Calculated properties

compound & observed & functional & remark & result \\
\hline
hexagonal Ca₅P₃O₁₂F(112̄0) deposited on trigonal La₂O₂S(0001) & - & r2SCAN+rVV10 with HSE06 band edges & - & VBM of Ca₅P₃O₁₂F relative to La₂O₂S -2.27 eV; CBM of Ca₅P₃O₁₂F relative to La₂O₂S 1.19 eV \\
tetragonal MgGeP₂(110) deposited on tetragonal CuAlSe₂(110), coincidence cell 3 & - & r2SCAN+rVV10 with HSE06 band edges & this method missed its lab check & VBM of MgGeP₂ relative to CuAlSe₂ -0.09 eV; CBM of MgGeP₂ relative to CuAlSe₂ -0.31 eV \\
R-3m B(01-12) on P4/nmm Ba2OTe(001) & - & r2SCAN+rVV10 with HSE06 band edges & - & VBM of B relative to Ba₂OTe 1.21 eV; CBM of B relative to Ba₂OTe 0.85 eV \\
cubic Cs₂PbCl₆(110) deposited on cubic Lu₂Sn₂O₇(110) & - & r2SCAN+rVV10 with HSE06 band edges & - & VBM of Cs₂PbCl₆ relative to Lu₂Sn₂O₇ -1.25 eV; CBM of Cs₂PbCl₆ relative to Lu₂Sn₂O₇ -3.27 eV \\
4H SiC(11-20) on R-3c Ga2O3(01-12) & - & r2SCAN+rVV10 with HSE06 band edges & - & VBM of SiC relative to Ga₂O₃ 2.43 eV; CBM of SiC relative to Ga₂O₃ 0.94 eV \\
P-4m2 CdZnTe2(100) [zincblende (110)] on I-42d ZnSnSb2(110) & - & HSE06 & not checked against measurements & VBM of CdZnTe₂ relative to ZnSnSb₂ -0.79 eV; CBM of CdZnTe₂ relative to ZnSnSb₂ 0.38 eV \\
tetragonal TaBO₄(110) deposited on cubic BaO(100) & - & r2SCAN+rVV10 with HSE06 band edges & - & VBM of TaBO₄ relative to BaO -3.92 eV; CBM of TaBO₄ relative to BaO -1.86 eV \\
tetragonal AlInAs₂(001) [zincblende (100)] deposited on tetragonal ZnSnAs₂(100), coincidence cell 3 & - & r2SCAN+rVV10 with dielectric-dependent hybrid r2SCAN band edges & not checked against measurements & VBM of AlInAs₂ relative to ZnSnAs₂ -0.46 eV; CBM of AlInAs₂ relative to ZnSnAs₂ 0.51 eV \\
tetragonal BaMoO₄(112) deposited on orthorhombic BiF₃(101) & - & r2SCAN+rVV10 with HSE06 band edges & - & VBM of BaMoO₄ relative to BiF₃ 0.65 eV \\
C2/c ZrMo2O8(20-1) on Cmcm BaZnOS(001) & - & r2SCAN+rVV10 with HSE06 band edges & - & VBM of ZrMo₂O₈ relative to BaZnOS -3.59 eV; CBM of ZrMo₂O₈ relative to BaZnOS -2.64 eV \\
I-42d AgGaSe2(110) on I-42d AgAlSe2(110), fit 2 & - & r2SCAN+rVV10 with dielectric-dependent hybrid r2SCAN band edges & not checked against measurements & VBM of AgGaSe₂ relative to AgAlSe₂ 0.43 eV; CBM of AgGaSe₂ relative to AgAlSe₂ -0.75 eV \\
hexagonal InN(112̄0) deposited on cubic GaAs(110) & the interface of InN with GaAs: valence band offset = 0.94 eV (in size, (111) face, InN on GaAs(111), type II, photoemission), conduction band offset = 1.66 eV (in size, (111) face, InN on GaAs(111), type II, photoemission) & HSE06 & this method missed its lab check & VBM of InN relative to GaAs -0.84 eV; CBM of InN relative to GaAs -1.50 eV \\